Formula, Symmetry, Case, Theory, Result
hexagonal AlTaNb, "P63/mmc, No. 194", -, r²SCAN+rVV10, electronic density of states near the Fermi level (within about 0.4 eV) 0.661 states/eV per atom
Mn10FeCo, Cmmm, 2 + 2 superlattice, MEAM (force field), atomic volume 12.2 Å3/atom